Relaxed structures from a DFT study of these cases:
- a 2-atom Mg cluster on Ta(110)
- a single Mg adatom on Ta(110)
- a 3-atom Mg cluster on Ta(110)
- a 4-atom Mg cluster on Ta(110)
- a 5-atom Mg cluster on Ta(110)
- a 6-atom Mg cluster on Ta(110)

They can include metastable forms and reference structures, such as a clean host or a free molecule. Learned potentials proposed many of the starting structures, and made any amorphous part.

A slab (MgTa96), relaxed in r2SCAN+rVV10 with the first 48 atoms held:
97
Lattice="11.4114 -8.0691 0 7.6076 10.7588 0 0 0 25.5" pbc="T T F"
Ta 7.608 -5.379 2
Ta 10.46 -5.379 2
Ta 3.804 -2.69 2
Ta 6.657 -2.69 2
Ta 9.51 -2.69 2
Ta 12.362 -2.69 2
Ta 0 0 2
Ta 2.853 0 2
Ta 5.706 0 2
Ta 8.559 0 2
Ta 11.411 0 2
Ta 14.264 0 2
Ta 1.902 2.69 2
Ta 4.755 2.69 2
Ta 7.608 2.69 2
Ta 10.46 2.69 2
Ta 13.313 2.69 2
Ta 16.166 2.69 2
Ta 3.804 5.379 2
Ta 6.657 5.379 2
Ta 9.51 5.379 2
Ta 12.362 5.379 2
Ta 5.706 8.069 2
Ta 8.559 8.069 2
Ta 9.51 -6.724 4.329
Ta 5.706 -4.035 4.329
Ta 8.559 -4.035 4.329
Ta 11.411 -4.035 4.329
Ta 1.902 -1.345 4.329
Ta 4.755 -1.345 4.329
Ta 7.608 -1.345 4.329
Ta 10.46 -1.345 4.329
Ta 13.313 -1.345 4.329
Ta 0.951 1.345 4.329
Ta 3.804 1.345 4.329
Ta 6.657 1.345 4.329
Ta 9.51 1.345 4.329
Ta 12.362 1.345 4.329
Ta 15.215 1.345 4.329
Ta 2.853 4.035 4.329
Ta 5.706 4.035 4.329
Ta 8.559 4.035 4.329
Ta 11.411 4.035 4.329
Ta 14.264 4.035 4.329
Ta 4.755 6.724 4.329
Ta 7.608 6.724 4.329
Ta 10.46 6.724 4.329
Ta 6.657 9.414 4.329
Ta 11.41 -8.067 6.64
Ta 7.61 -5.38 6.64
Ta 10.45 -5.395 6.62
Ta 3.805 -2.688 6.645
Ta 6.662 -2.69 6.646
Ta 12.362 -2.69 6.647
Ta 2.851 0.005 6.646
Ta 5.706 0 6.643
Ta 8.559 0 6.649
Ta 14.275 0.015 6.62
Ta 17.115 0.001 6.64
Ta 4.755 2.69 6.65
Ta 7.608 2.689 6.643
Ta 10.462 2.685 6.646
Ta 13.315 2.688 6.64
Ta 16.166 2.69 6.635
Ta 6.652 5.38 6.646
Ta 9.508 5.378 6.645
Ta 12.365 5.377 6.64
Ta 8.556 8.071 6.639
Ta 9.509 -2.689 6.651
Ta 11.411 0.001 6.651
Ta 1.903 2.689 6.651
Ta 3.805 5.379 6.651
Ta 11.385 -4.07 8.861
Ta 5.715 -4.043 8.873
Ta 8.561 -4.032 8.901
Ta 14.244 -4.02 8.911
Ta 10.482 -1.36 8.912
Ta 1.89 -1.338 8.873
Ta 4.755 -1.345 8.868
Ta 7.605 -1.343 8.883
Ta 13.338 -1.308 8.861
Ta 0.953 1.349 8.901
Ta 3.806 1.342 8.884
Ta 6.657 1.345 8.871
Ta 9.507 1.347 8.883
Ta 12.361 1.342 8.901
Ta 15.217 1.346 8.881
Ta 18.062 1.349 8.873
Ta 5.709 4.033 8.884
Ta 8.559 4.035 8.867
Ta 11.423 4.028 8.873
Ta 14.27 4.03 8.874
Ta 17.117 4.033 8.881
Ta 4.751 6.721 8.902
Ta 7.597 6.733 8.873
Ta 10.461 6.724 8.87
Mg 12.381 -2.7 11.204

A slab (MgTa96), relaxed in r2SCAN+rVV10 with the first 48 atoms held:
97
Lattice="11.4114 -8.0691 0 7.6076 10.7588 0 0 0 25.5" pbc="T T F"
Ta 7.608 -5.379 2
Ta 10.46 -5.379 2
Ta 3.804 -2.69 2
Ta 6.657 -2.69 2
Ta 9.51 -2.69 2
Ta 12.362 -2.69 2
Ta 0 0 2
Ta 2.853 0 2
Ta 5.706 0 2
Ta 8.559 0 2
Ta 11.411 0 2
Ta 14.264 0 2
Ta 1.902 2.69 2
Ta 4.755 2.69 2
Ta 7.608 2.69 2
Ta 10.46 2.69 2
Ta 13.313 2.69 2
Ta 16.166 2.69 2
Ta 3.804 5.379 2
Ta 6.657 5.379 2
Ta 9.51 5.379 2
Ta 12.362 5.379 2
Ta 5.706 8.069 2
Ta 8.559 8.069 2
Ta 9.51 -6.724 4.329
Ta 5.706 -4.035 4.329
Ta 8.559 -4.035 4.329
Ta 11.411 -4.035 4.329
Ta 1.902 -1.345 4.329
Ta 4.755 -1.345 4.329
Ta 7.608 -1.345 4.329
Ta 10.46 -1.345 4.329
Ta 13.313 -1.345 4.329
Ta 0.951 1.345 4.329
Ta 3.804 1.345 4.329
Ta 6.657 1.345 4.329
Ta 9.51 1.345 4.329
Ta 12.362 1.345 4.329
Ta 15.215 1.345 4.329
Ta 2.853 4.035 4.329
Ta 5.706 4.035 4.329
Ta 8.559 4.035 4.329
Ta 11.411 4.035 4.329
Ta 14.264 4.035 4.329
Ta 4.755 6.724 4.329
Ta 7.608 6.724 4.329
Ta 10.46 6.724 4.329
Ta 6.657 9.414 4.329
Ta 7.611 -5.38 6.646
Ta 3.801 -2.686 6.648
Ta 6.658 -2.69 6.644
Ta 9.51 -2.69 6.648
Ta 8.559 -0.001 6.644
Ta 11.413 -0.003 6.646
Ta 14.267 -0.001 6.64
Ta 1.901 2.69 6.649
Ta 7.603 2.691 6.648
Ta 10.457 2.689 6.646
Ta 13.315 2.688 6.642
Ta 16.168 2.687 6.64
Ta 3.813 5.394 6.623
Ta 6.653 5.379 6.643
Ta 9.504 5.383 6.641
Ta 12.362 5.383 6.646
Ta 5.707 8.069 6.639
Ta 8.558 8.073 6.643
Ta 7.597 10.746 6.623
Ta 10.46 -5.379 6.655
Ta 12.361 -2.689 6.655
Ta 2.853 -0.003 6.651
Ta 5.707 -0.001 6.653
Ta 4.758 2.69 6.651
Ta 12.332 -6.746 8.866
Ta 5.707 -4.035 8.871
Ta 8.558 -4.034 8.88
Ta 11.429 -4.047 8.92
Ta 14.275 -3.998 8.864
Ta 4.759 -1.356 8.889
Ta 1.908 -1.331 8.911
Ta 7.608 -1.345 8.873
Ta 10.46 -1.345 8.88
Ta 13.317 -1.337 8.897
Ta 3.801 1.347 8.899
Ta 6.668 1.345 8.89
Ta 9.51 1.344 8.871
Ta 12.37 1.343 8.875
Ta 15.224 1.339 8.876
Ta 5.696 4.025 8.91
Ta 8.545 4.048 8.875
Ta 11.412 4.034 8.873
Ta 14.269 4.028 8.876
Ta 17.111 4.029 8.897
Ta 4.756 6.72 8.885
Ta 7.599 6.73 8.877
Ta 10.443 6.733 8.876
Ta 6.662 9.414 8.884
Mg 2.129 2.534 11.211

A slab (MgTa96), relaxed in RPBE with the first 48 atoms held:
97
Lattice="11.5673 -8.1793 0 7.7115 10.9058 0 0 0 25.8483" pbc="T T F"
Ta 7.712 -5.453 2.027
Ta 10.603 -5.452 2.027
Ta 3.856 -2.727 2.027
Ta 6.748 -2.727 2.027
Ta 9.64 -2.727 2.027
Ta 12.531 -2.727 2.027
Ta 0 0 2.027
Ta 2.892 0 2.027
Ta 5.784 0 2.027
Ta 8.676 0 2.027
Ta 11.567 0 2.027
Ta 14.459 0 2.027
Ta 1.928 2.727 2.027
Ta 4.82 2.727 2.027
Ta 7.712 2.727 2.027
Ta 10.603 2.727 2.027
Ta 13.495 2.727 2.027
Ta 16.387 2.727 2.027
Ta 3.856 5.452 2.027
Ta 6.748 5.452 2.027
Ta 9.64 5.452 2.027
Ta 12.531 5.452 2.027
Ta 5.784 8.179 2.027
Ta 8.676 8.179 2.027
Ta 9.64 -6.816 4.388
Ta 5.784 -4.09 4.388
Ta 8.676 -4.09 4.388
Ta 11.567 -4.09 4.388
Ta 1.928 -1.363 4.388
Ta 4.82 -1.363 4.388
Ta 7.712 -1.363 4.388
Ta 10.603 -1.363 4.388
Ta 13.495 -1.363 4.388
Ta 0.964 1.363 4.388
Ta 3.856 1.363 4.388
Ta 6.748 1.363 4.388
Ta 9.64 1.363 4.388
Ta 12.531 1.363 4.388
Ta 15.423 1.363 4.388
Ta 2.892 4.09 4.388
Ta 5.784 4.09 4.388
Ta 8.676 4.09 4.388
Ta 11.567 4.09 4.388
Ta 14.459 4.09 4.388
Ta 4.82 6.816 4.388
Ta 7.712 6.816 4.388
Ta 10.603 6.816 4.388
Ta 6.748 9.542 4.388
Ta 11.566 -8.177 6.731
Ta 7.714 -5.454 6.731
Ta 10.593 -5.468 6.711
Ta 3.857 -2.724 6.736
Ta 6.753 -2.727 6.738
Ta 9.639 -2.726 6.743
Ta 12.531 -2.727 6.739
Ta 2.89 0.005 6.738
Ta 5.784 0 6.734
Ta 8.675 0 6.741
Ta 11.567 0.001 6.743
Ta 14.47 0.015 6.711
Ta 17.349 0.001 6.731
Ta 1.929 2.726 6.743
Ta 4.82 2.726 6.741
Ta 7.712 2.726 6.734
Ta 10.605 2.722 6.738
Ta 13.497 2.724 6.731
Ta 16.387 2.726 6.727
Ta 3.857 5.453 6.743
Ta 6.742 5.453 6.738
Ta 9.638 5.451 6.736
Ta 12.534 5.451 6.731
Ta 8.672 8.181 6.731
Ta 5.794 -4.098 8.985
Ta 8.678 -4.088 9.014
Ta 11.54 -4.126 8.974
Ta 14.439 -4.075 9.023
Ta 1.916 -1.356 8.985
Ta 4.819 -1.364 8.98
Ta 7.709 -1.362 8.996
Ta 10.625 -1.378 9.025
Ta 13.52 -1.326 8.973
Ta 0.966 1.368 9.014
Ta 3.858 1.36 8.996
Ta 6.747 1.363 8.983
Ta 9.637 1.365 8.996
Ta 12.53 1.36 9.014
Ta 15.424 1.364 8.994
Ta 18.309 1.367 8.986
Ta 5.787 4.088 8.996
Ta 8.676 4.09 8.98
Ta 11.579 4.083 8.985
Ta 14.465 4.085 8.986
Ta 17.35 4.088 8.994
Ta 4.816 6.813 9.014
Ta 7.701 6.825 8.985
Ta 10.604 6.816 8.983
Mg 12.55 -2.737 11.348

A slab (MgTa96), relaxed in PBEsol with the first 48 atoms held:
97
Lattice="11.3674 -8.038 0 7.5783 10.7173 0 0 0 25.4016" pbc="T T F"
Ta 7.579 -5.358 1.992
Ta 10.42 -5.358 1.992
Ta 3.789 -2.68 1.992
Ta 6.631 -2.68 1.992
Ta 9.473 -2.68 1.992
Ta 12.314 -2.68 1.992
Ta 0 0 1.992
Ta 2.842 0 1.992
Ta 5.684 0 1.992
Ta 8.526 0 1.992
Ta 11.367 0 1.992
Ta 14.209 0 1.992
Ta 1.895 2.68 1.992
Ta 4.737 2.68 1.992
Ta 7.579 2.68 1.992
Ta 10.42 2.68 1.992
Ta 13.262 2.68 1.992
Ta 16.104 2.68 1.992
Ta 3.789 5.358 1.992
Ta 6.631 5.358 1.992
Ta 9.473 5.358 1.992
Ta 12.314 5.358 1.992
Ta 5.684 8.038 1.992
Ta 8.526 8.038 1.992
Ta 9.473 -6.698 4.312
Ta 5.684 -4.019 4.312
Ta 8.526 -4.019 4.312
Ta 11.367 -4.019 4.312
Ta 1.895 -1.34 4.312
Ta 4.737 -1.34 4.312
Ta 7.579 -1.34 4.312
Ta 10.42 -1.34 4.312
Ta 13.262 -1.34 4.312
Ta 0.947 1.34 4.312
Ta 3.789 1.34 4.312
Ta 6.631 1.34 4.312
Ta 9.473 1.34 4.312
Ta 12.314 1.34 4.312
Ta 15.156 1.34 4.312
Ta 2.842 4.019 4.312
Ta 5.684 4.019 4.312
Ta 8.526 4.019 4.312
Ta 11.367 4.019 4.312
Ta 14.209 4.019 4.312
Ta 4.737 6.698 4.312
Ta 7.579 6.698 4.312
Ta 10.42 6.698 4.312
Ta 6.631 9.378 4.312
Ta 11.366 -8.036 6.613
Ta 7.581 -5.36 6.613
Ta 10.409 -5.374 6.593
Ta 3.791 -2.677 6.618
Ta 6.636 -2.679 6.619
Ta 9.472 -2.679 6.625
Ta 12.315 -2.679 6.62
Ta 2.84 0.005 6.619
Ta 5.684 0 6.616
Ta 8.525 0 6.622
Ta 11.367 0.001 6.625
Ta 14.22 0.015 6.593
Ta 17.049 0.001 6.613
Ta 1.895 2.679 6.624
Ta 4.737 2.679 6.623
Ta 7.578 2.679 6.616
Ta 10.422 2.675 6.619
Ta 13.264 2.677 6.613
Ta 16.104 2.679 6.609
Ta 3.79 5.358 6.624
Ta 6.626 5.359 6.619
Ta 9.471 5.357 6.618
Ta 12.318 5.357 6.613
Ta 8.522 8.04 6.613
Ta 11.341 -4.054 8.825
Ta 5.694 -4.027 8.836
Ta 1.883 -1.333 8.836
Ta 4.736 -1.34 8.831
Ta 7.576 -1.338 8.847
Ta 13.287 -1.303 8.824
Ta 3.792 1.337 8.847
Ta 6.631 1.34 8.834
Ta 9.471 1.342 8.847
Ta 15.158 1.341 8.845
Ta 17.992 1.344 8.837
Ta 5.687 4.018 8.847
Ta 8.526 4.019 8.831
Ta 11.379 4.013 8.836
Ta 14.215 4.014 8.837
Ta 17.05 4.017 8.845
Ta 7.568 6.707 8.836
Ta 10.42 6.698 8.834
Ta 8.528 -4.017 8.864
Ta 14.189 -4.005 8.874
Ta 10.441 -1.354 8.875
Ta 0.949 1.344 8.864
Ta 12.314 1.337 8.864
Ta 4.733 6.695 8.865
Mg 12.333 -2.69 11.158

A slab (Mg2Ta96), relaxed in r2SCAN+rVV10 with the first 48 atoms held:
98
Lattice="11.4114 -8.0691 0 7.6076 10.7588 0 0 0 25.5" pbc="T T F"
Ta 7.608 -5.379 2
Ta 10.46 -5.379 2
Ta 3.804 -2.69 2
Ta 6.657 -2.69 2
Ta 9.51 -2.69 2
Ta 12.362 -2.69 2
Ta 0 0 2
Ta 2.853 0 2
Ta 5.706 0 2
Ta 8.559 0 2
Ta 11.411 0 2
Ta 14.264 0 2
Ta 1.902 2.69 2
Ta 4.755 2.69 2
Ta 7.608 2.69 2
Ta 10.46 2.69 2
Ta 13.313 2.69 2
Ta 16.166 2.69 2
Ta 3.804 5.379 2
Ta 6.657 5.379 2
Ta 9.51 5.379 2
Ta 12.362 5.379 2
Ta 5.706 8.069 2
Ta 8.559 8.069 2
Ta 9.51 -6.724 4.329
Ta 5.706 -4.035 4.329
Ta 8.559 -4.035 4.329
Ta 11.411 -4.035 4.329
Ta 1.902 -1.345 4.329
Ta 4.755 -1.345 4.329
Ta 7.608 -1.345 4.329
Ta 10.46 -1.345 4.329
Ta 13.313 -1.345 4.329
Ta 0.951 1.345 4.329
Ta 3.804 1.345 4.329
Ta 6.657 1.345 4.329
Ta 9.51 1.345 4.329
Ta 12.362 1.345 4.329
Ta 15.215 1.345 4.329
Ta 2.853 4.035 4.329
Ta 5.706 4.035 4.329
Ta 8.559 4.035 4.329
Ta 11.411 4.035 4.329
Ta 14.264 4.035 4.329
Ta 4.755 6.724 4.329
Ta 7.608 6.724 4.329
Ta 10.46 6.724 4.329
Ta 6.657 9.414 4.329
Ta 7.609 -5.38 6.639
Ta 10.45 -5.395 6.61
Ta 3.804 -2.69 6.646
Ta 6.661 -2.692 6.645
Ta 9.506 -2.692 6.647
Ta 12.36 -2.693 6.642
Ta -0.001 0.001 6.638
Ta 2.849 0.003 6.645
Ta 5.707 0.002 6.643
Ta 14.267 0.004 6.643
Ta 1.902 2.687 6.648
Ta 7.608 2.69 6.647
Ta 13.314 2.692 6.649
Ta 16.176 2.704 6.611
Ta 9.509 5.377 6.643
Ta 12.367 5.376 6.645
Ta 5.708 8.071 6.649
Ta 8.554 8.071 6.645
Ta 8.562 0 6.652
Ta 11.407 0.004 6.662
Ta 4.753 2.694 6.652
Ta 10.462 2.686 6.652
Ta 3.809 5.377 6.663
Ta 6.652 5.38 6.653
Ta 11.388 -4.072 8.832
Ta 15.239 1.38 8.835
Ta 9.51 -6.724 8.886
Ta 5.73 -4.052 8.881
Ta 8.56 -4.035 8.908
Ta 14.258 -4.035 8.926
Ta 10.458 -1.352 8.921
Ta 1.878 -1.327 8.881
Ta 4.755 -1.348 8.868
Ta 7.604 -1.348 8.889
Ta 13.314 -1.343 8.93
Ta 16.167 -1.338 8.926
Ta 0.949 1.343 8.907
Ta 3.8 1.342 8.887
Ta 6.653 1.34 8.873
Ta 12.368 1.345 8.928
Ta 9.492 1.359 8.892
Ta 5.721 4.022 8.893
Ta 8.561 4.04 8.873
Ta 11.415 4.037 8.886
Ta 14.268 4.038 8.907
Ta 7.61 6.729 8.889
Ta 10.462 6.726 8.868
Ta 6.657 9.415 8.906
Mg 12.276 -2.744 11.208
Mg 14.32 0.068 11.214

A slab (Mg2Ta96), relaxed in RPBE with the first 48 atoms held:
98
Lattice="11.5673 -8.1793 0 7.7115 10.9058 0 0 0 25.8483" pbc="T T F"
Ta 7.712 -5.453 2.027
Ta 10.603 -5.452 2.027
Ta 3.856 -2.727 2.027
Ta 6.748 -2.727 2.027
Ta 9.64 -2.727 2.027
Ta 12.531 -2.727 2.027
Ta 0 0 2.027
Ta 2.892 0 2.027
Ta 5.784 0 2.027
Ta 8.676 0 2.027
Ta 11.567 0 2.027
Ta 14.459 0 2.027
Ta 1.928 2.727 2.027
Ta 4.82 2.727 2.027
Ta 7.712 2.727 2.027
Ta 10.603 2.727 2.027
Ta 13.495 2.727 2.027
Ta 16.387 2.727 2.027
Ta 3.856 5.452 2.027
Ta 6.748 5.452 2.027
Ta 9.64 5.452 2.027
Ta 12.531 5.452 2.027
Ta 5.784 8.179 2.027
Ta 8.676 8.179 2.027
Ta 9.64 -6.816 4.388
Ta 5.784 -4.09 4.388
Ta 8.676 -4.09 4.388
Ta 11.567 -4.09 4.388
Ta 1.928 -1.363 4.388
Ta 4.82 -1.363 4.388
Ta 7.712 -1.363 4.388
Ta 10.603 -1.363 4.388
Ta 13.495 -1.363 4.388
Ta 0.964 1.363 4.388
Ta 3.856 1.363 4.388
Ta 6.748 1.363 4.388
Ta 9.64 1.363 4.388
Ta 12.531 1.363 4.388
Ta 15.423 1.363 4.388
Ta 2.892 4.09 4.388
Ta 5.784 4.09 4.388
Ta 8.676 4.09 4.388
Ta 11.567 4.09 4.388
Ta 14.459 4.09 4.388
Ta 4.82 6.816 4.388
Ta 7.712 6.816 4.388
Ta 10.603 6.816 4.388
Ta 6.748 9.542 4.388
Ta 7.713 -5.453 6.73
Ta 10.593 -5.468 6.701
Ta 3.856 -2.727 6.737
Ta 6.752 -2.729 6.737
Ta 9.636 -2.729 6.739
Ta 12.529 -2.73 6.733
Ta -0.001 0.001 6.73
Ta 2.888 0.003 6.736
Ta 5.785 0.002 6.735
Ta 8.679 0 6.744
Ta 14.462 0.004 6.735
Ta 1.928 2.724 6.74
Ta 4.818 2.731 6.744
Ta 7.712 2.727 6.739
Ta 10.605 2.722 6.744
Ta 13.496 2.729 6.741
Ta 16.397 2.741 6.702
Ta 12.535 5.449 6.737
Ta 6.743 5.454 6.745
Ta 9.639 5.451 6.735
Ta 5.786 8.181 6.74
Ta 8.671 8.181 6.737
Ta 11.563 0.004 6.754
Ta 3.861 5.45 6.755
Ta 11.544 -4.128 8.943
Ta 15.447 1.399 8.947
Ta 9.64 -6.816 8.998
Ta 5.809 -4.107 8.993
Ta 8.677 -4.091 9.021
Ta 14.452 -4.091 9.04
Ta 4.819 -1.366 8.98
Ta 7.708 -1.366 9.001
Ta 10.601 -1.371 9.034
Ta 13.496 -1.362 9.043
Ta 16.388 -1.356 9.039
Ta 1.903 -1.345 8.993
Ta 0.962 1.361 9.02
Ta 3.852 1.36 8.999
Ta 6.744 1.359 8.985
Ta 9.622 1.377 9.004
Ta 12.537 1.363 9.041
Ta 5.799 4.077 9.005
Ta 8.678 4.096 8.986
Ta 11.571 4.092 8.999
Ta 14.462 4.093 9.02
Ta 7.714 6.821 9.002
Ta 10.605 6.817 8.98
Ta 6.748 9.544 9.019
Mg 12.444 -2.781 11.352
Mg 14.515 0.069 11.359

A slab (Mg2Ta96), relaxed in PBEsol with the first 48 atoms held:
98
Lattice="11.3674 -8.038 0 7.5783 10.7173 0 0 0 25.4016" pbc="T T F"
Ta 7.579 -5.358 1.992
Ta 10.42 -5.358 1.992
Ta 3.789 -2.68 1.992
Ta 6.631 -2.68 1.992
Ta 9.473 -2.68 1.992
Ta 12.314 -2.68 1.992
Ta 0 0 1.992
Ta 2.842 0 1.992
Ta 5.684 0 1.992
Ta 8.526 0 1.992
Ta 11.367 0 1.992
Ta 14.209 0 1.992
Ta 1.895 2.68 1.992
Ta 4.737 2.68 1.992
Ta 7.579 2.68 1.992
Ta 10.42 2.68 1.992
Ta 13.262 2.68 1.992
Ta 16.104 2.68 1.992
Ta 3.789 5.358 1.992
Ta 6.631 5.358 1.992
Ta 9.473 5.358 1.992
Ta 12.314 5.358 1.992
Ta 5.684 8.038 1.992
Ta 8.526 8.038 1.992
Ta 9.473 -6.698 4.312
Ta 5.684 -4.019 4.312
Ta 8.526 -4.019 4.312
Ta 11.367 -4.019 4.312
Ta 1.895 -1.34 4.312
Ta 4.737 -1.34 4.312
Ta 7.579 -1.34 4.312
Ta 10.42 -1.34 4.312
Ta 13.262 -1.34 4.312
Ta 0.947 1.34 4.312
Ta 3.789 1.34 4.312
Ta 6.631 1.34 4.312
Ta 9.473 1.34 4.312
Ta 12.314 1.34 4.312
Ta 15.156 1.34 4.312
Ta 2.842 4.019 4.312
Ta 5.684 4.019 4.312
Ta 8.526 4.019 4.312
Ta 11.367 4.019 4.312
Ta 14.209 4.019 4.312
Ta 4.737 6.698 4.312
Ta 7.579 6.698 4.312
Ta 10.42 6.698 4.312
Ta 6.631 9.378 4.312
Ta 7.58 -5.359 6.612
Ta 10.41 -5.374 6.583
Ta 3.789 -2.679 6.619
Ta 6.635 -2.681 6.618
Ta 9.469 -2.681 6.62
Ta 12.312 -2.682 6.615
Ta -0.001 0.001 6.612
Ta 2.838 0.003 6.618
Ta 5.685 0.002 6.616
Ta 8.529 0 6.626
Ta 11.363 0.004 6.635
Ta 14.212 0.004 6.616
Ta 1.895 2.677 6.621
Ta 4.734 2.684 6.625
Ta 7.578 2.68 6.62
Ta 10.422 2.675 6.625
Ta 13.263 2.682 6.622
Ta 16.114 2.694 6.585
Ta 3.794 5.356 6.636
Ta 6.627 5.359 6.626
Ta 9.472 5.357 6.616
Ta 12.319 5.355 6.618
Ta 5.686 8.039 6.622
Ta 8.521 8.04 6.618
Ta 9.473 -6.698 8.849
Ta 11.344 -4.056 8.795
Ta 5.708 -4.037 8.844
Ta 1.87 -1.322 8.844
Ta 4.736 -1.342 8.831
Ta 3.785 1.337 8.85
Ta 6.628 1.335 8.836
Ta 15.18 1.375 8.799
Ta 8.528 4.025 8.837
Ta 11.371 4.021 8.85
Ta 10.422 6.7 8.831
Ta 8.527 -4.02 8.871
Ta 14.202 -4.02 8.89
Ta 7.575 -1.343 8.852
Ta 10.417 -1.347 8.885
Ta 13.263 -1.338 8.893
Ta 16.105 -1.332 8.889
Ta 0.946 1.338 8.871
Ta 12.32 1.34 8.891
Ta 9.456 1.354 8.855
Ta 5.699 4.007 8.856
Ta 14.212 4.022 8.87
Ta 7.581 6.703 8.852
Ta 6.632 9.379 8.87
Mg 12.229 -2.733 11.162
Mg 14.265 0.068 11.169

A slab (Mg3Ta96), relaxed in r2SCAN+rVV10 with the first 48 atoms held:
99
Lattice="11.4114 -8.0691 0 7.6076 10.7588 0 0 0 25.5" pbc="T T F"
Ta 7.608 -5.379 2
Ta 10.46 -5.379 2
Ta 3.804 -2.69 2
Ta 6.657 -2.69 2
Ta 9.51 -2.69 2
Ta 12.362 -2.69 2
Ta 0 0 2
Ta 2.853 0 2
Ta 5.706 0 2
Ta 8.559 0 2
Ta 11.411 0 2
Ta 14.264 0 2
Ta 1.902 2.69 2
Ta 4.755 2.69 2
Ta 7.608 2.69 2
Ta 10.46 2.69 2
Ta 13.313 2.69 2
Ta 16.166 2.69 2
Ta 3.804 5.379 2
Ta 6.657 5.379 2
Ta 9.51 5.379 2
Ta 12.362 5.379 2
Ta 5.706 8.069 2
Ta 8.559 8.069 2
Ta 9.51 -6.724 4.329
Ta 5.706 -4.035 4.329
Ta 8.559 -4.035 4.329
Ta 11.411 -4.035 4.329
Ta 1.902 -1.345 4.329
Ta 4.755 -1.345 4.329
Ta 7.608 -1.345 4.329
Ta 10.46 -1.345 4.329
Ta 13.313 -1.345 4.329
Ta 0.951 1.345 4.329
Ta 3.804 1.345 4.329
Ta 6.657 1.345 4.329
Ta 9.51 1.345 4.329
Ta 12.362 1.345 4.329
Ta 15.215 1.345 4.329
Ta 2.853 4.035 4.329
Ta 5.706 4.035 4.329
Ta 8.559 4.035 4.329
Ta 11.411 4.035 4.329
Ta 14.264 4.035 4.329
Ta 4.755 6.724 4.329
Ta 7.608 6.724 4.329
Ta 10.46 6.724 4.329
Ta 6.657 9.414 4.329
Ta 6.657 -2.69 6.632
Ta 12.358 -2.689 6.65
Ta 0.001 0.002 6.647
Ta 8.561 0.003 6.632
Ta 11.416 0 6.646
Ta 14.26 0.003 6.648
Ta 1.901 2.689 6.647
Ta 4.757 2.687 6.649
Ta 7.606 2.694 6.647
Ta 10.46 2.69 6.588
Ta 13.314 2.685 6.646
Ta 16.164 2.693 6.65
Ta 3.804 5.38 6.643
Ta 6.661 5.377 6.648
Ta 9.506 5.379 6.647
Ta 12.361 5.376 6.632
Ta 5.706 8.069 6.643
Ta 8.562 8.068 6.649
Ta 7.612 -5.384 6.66
Ta 10.455 -5.376 6.653
Ta 9.515 -2.692 6.66
Ta 2.858 -0.004 6.654
Ta 5.701 0.005 6.66
Ta 11.405 8.071 6.66
Ta 9.538 1.384 8.831
Ta 11.384 3.995 8.831
Ta 8.571 -4.043 8.941
Ta 11.427 -4.044 8.893
Ta 4.738 -1.333 8.936
Ta 7.612 -1.34 8.889
Ta 10.469 -1.333 8.925
Ta 13.306 -1.337 8.892
Ta 0.951 1.345 8.874
Ta 12.371 1.338 8.936
Ta 15.206 1.349 8.892
Ta 3.79 1.359 8.895
Ta 6.664 1.355 8.926
Ta 2.859 4.043 8.873
Ta 5.717 4.029 8.89
Ta 8.55 4.041 8.935
Ta 14.256 4.023 8.925
Ta 17.131 4.023 8.894
Ta 4.754 6.725 8.867
Ta 7.617 6.716 8.89
Ta 10.454 6.714 8.926
Ta 13.311 6.718 8.889
Ta 6.651 9.406 8.873
Ta 9.492 9.423 8.895
Mg 6.64 -2.678 11.228
Mg 8.604 0.044 11.195
Mg 12.338 5.322 11.195
